Simulation summary

Formula & System & Functional & Remark & NQCC C_Q for ¹⁷O [MHz] \\
\hline
InGaZnO4 in the amorphous state & O atom (bonded to 1 Ga and 3 Zn at 1.87 to 2.19 Å), quenched, defect-free, sample ID 8 & HSE06 on r2SCAN geometries & such values missed their lab check; a learned potential made the glass & 3.51 \\